Computed values

In4BAs3Sb2 (Cm) by r2SCAN -> cell volume per atom 27.4 Å³/atom
HgNbI4 (C2/m) by rev-vdW-DF2 -> enthalpy of formation -0.61 eV per atom
Ti2ZrHfO8 (P422) by r2SCAN -> cell volume per atom 10.4 Å³/atom
NaSbTe2 (C2/c) by PBEsol -> wavenumber of the lowest-lying optical phonon at the Brillouin zone centre (negative if imaginary) 29.98 cm-1
Co2WNb2Ti (I4mm), ε_biax = +3% in the (001) plane by r2SCAN -> calculated energy band gap 0.00 eV
tantalum digermanide (Pnma), [100] axis strained by +1.5%, remaining dimensions unchanged by HSE06 -> calculated energy band gap 0.00 eV; vs observed: unstrained TaGe2 (C40, P6222): band gap 0 eV (a metal, no gap)
Zn2HgS2Se (P3m1) by MACE-MPA-0 (machine-learned potential) -> compression modulus 54 GPa
Ti2Co4AlIr (P4/mmm) by r2SCAN -> N(E) within ~0.2 eV of EF 0.560 states/eV per atom